First-principles data

MgCd2Sc6In3 (No. 12)
functional: PET-OMat-S (machine-learned potential)
remark: doubtful: the cell and its end members may not have kept one structure
MgSc2In–CdSc2In mixing energy (P4/mmm endmembers as reference): 0.548 meV per atom